DFT results

bare Mo(110), B atom (bonded to 3 H, and to 3 Mo of the surface) of intact adsorbed BH3, coverage 0.89 per nm² | PBEsol ΔSCF on r2SCAN+rVV10 geometries (remark: not checked against measurements) | core-level B 1s binding-energy shift (relative to B bonded to 3 H in gaseous BH3, after adding the adsorbate-free surface's work function) -4.82 eV
bare amorphous Al2O3, B atom (bonded to 3 Cl, and to O of the surface) of intact adsorbed BCl3, coverage 0.90 per nm² | r2SCAN ΔSCF on r2SCAN+rVV10 geometries (remark: not checked against measurements; one small patch, and a learned potential made the glass; at best metastable, as a reacted form is lower; a bond of the surface opens) | core-level B 1s binding-energy shift (relative to B bonded to 3 Cl in gaseous BCl3) -0.80 eV | initial-state part of the B 1s shift (relative to B bonded to 3 Cl in gaseous BCl3) 0.22 eV | final-state (screening) part of the B 1s shift (relative to B bonded to 3 Cl in gaseous BCl3) -1.02 eV
clean (110) surface of tungsten, B atom (in BH2; bonded to 2 H, and to 4 W of the surface) of the adsorbed product of the step BH3 → BH2* + H*, at a coverage of 0.88/nm² | RPBE ΔSCF on r2SCAN+rVV10 geometries (remark: not checked against measurements; the product may have lower forms) | core-level B 1s binding-energy shift (relative to B bonded to 3 H in gaseous BH3, after adding the adsorbate-free surface's work function) -4.91 eV
amorphous SiO2 surface at a coverage of 4.1 OH per nm², B atom (in BHO; bonded to O, and to 2 O of the surface) of the adsorbed product of the step O-H* + O-B(OH)2* → (O)2B(OH)* + H2O (earlier: BCl3 binds at O-H and loses Cl as HCl, then H2O replaces the grafted group's Cl with OH, releasing HCl (twice)), at a coverage of 0.69/nm² | HSE06 ΔSCF on r2SCAN+rVV10 geometries (remark: not checked against measurements; one small patch, and a learned potential made the glass; the surface is metastable, as it has a lower form; the product may have lower forms) | core-level B 1s binding-energy shift (relative to B bonded to 3 Cl in gaseous BCl3) -0.86 eV
(OH + H)/AlN(10-10) (one Al-OH bond per top Al, one N-H bond per top N), B atom (bonded to 3 Cl, and to O of the surface) of intact adsorbed BCl3, at a coverage of 1.08/nm² | r2SCAN ΔSCF on r2SCAN+rVV10 geometries (remark: not checked against measurements; the surface is metastable, as it has a lower form; a bond of the surface opens) | core-level B 1s binding-energy shift (relative to B bonded to 3 Cl in gaseous BCl3) -2.93 eV | initial-state part of the B 1s shift (relative to B bonded to 3 Cl in gaseous BCl3) -1.78 eV | final-state (screening) part of the B 1s shift (relative to B bonded to 3 Cl in gaseous BCl3) -1.15 eV
4H-SiC, B_Si-Cl_C associate, 4H polytype, charge 0, on the C site with 4 Si at 1.88 to 1.90 Å and the Si site with 4 C at 1.88 to 1.89 Å, atom: B with 3 C at 1.64 to 1.65 Å, part of the defect | PBEsol ΔSCF on r2SCAN geometries (remark: such values missed their lab check, which had only other elements) | core-level B 1s binding-energy shift (relative to B on Si's site at charge -1) 0.35 eV